Pt₂Al₃ [P3̄m1], 0.2 at.% excess Pt | PBEsol + transition-state theory with r²SCAN vibrations (remark: the same calculation in r2SCAN missed its lab check on diffusion in compounds; a lower path may exist) | Arrhenius activation energy at 300 °C of the net-transport (not tracer) diffusivity of Pt (along c) 3.06 eV | log10 of the net-transport (not tracer) diffusivity of Pt in cm²/s at 100 °C (along c) -43.4 | log10 of the net-transport (not tracer) diffusivity of Pt in cm²/s at 300 °C (along c) -29.7 | log10 of the net-transport (not tracer) diffusivity of Pt in cm²/s at 400 °C (along c) -25.7